Calculated properties

Crystal; Space group; Functional; Remark; Result
cubic DyFr2I6Li; #225; r2SCAN+rVV10; 4f levels left out; "energy above hull 0.0 meV/atom; density 5.44 g/cm³; formation energy with spin-orbit coupling -1.636 eV/atom"
tetragonal YZn4; #139; r²SCAN; -; resistivity times mean free path along worst axis 23.0 ×10⁻¹⁶ Ω m²
orthorhombic Br5CuMnTl2; #36; r2SCAN+U+rVV10; -; "quadrupole coupling size (Mn) 13.5 MHz; highest NQR line (Mn) 3.63 MHz"
orthorhombic Cs2GaI6Ti; #71; r2SCAN+U+rVV10; -; distance to the next valence band of its spin 0.10 eV
GaPuF6; Fm-3m; r2SCAN+U; -; volume 18.3 Å³ per atom
tetragonal GeNbRu2; #139; r²SCAN; -; mean interband ε2 from 800 to 2500 nm 10
Pd6Ge2P; P-62m; r²SCAN; -; resistivity times mean free path along worst axis 27.6 ×10⁻¹⁶ Ω m²
Fe2NiIr; Pmmm; r²SCAN; -; computed band gap with spin-orbit coupling 0.00 eV